Computed values

compound, space group, system, method, remark, result
tetragonal zirconia, -, point defect Re_Zr, DD-RSH-CAM, "spin-orbit coupling matters here, and is left out; less sure for a partly filled d or f shell", triple donor level (3+/2+) above Ev 2.72 eV; triple donor level (3+/2+) below Ec 3.95 eV; double donor level (2+/+) above Ev 3.21 eV; double donor level (2+/+) below Ec 3.46 eV; donor level (+/0) above Ev 4.45 eV; donor level (+/0) below Ec 2.22 eV
o-hafnium oxide, No. 29, point defect Au_i, DD-RSH-CAM, "a lower state may be missing; spin-orbit coupling matters here, and is left out; the carriers may be the host's own; less sure for a partly filled d or f shell; this method missed its lab check", transition level (+/-) above Ev 4.20 eV; transition level (+/-) below Ec 2.90 eV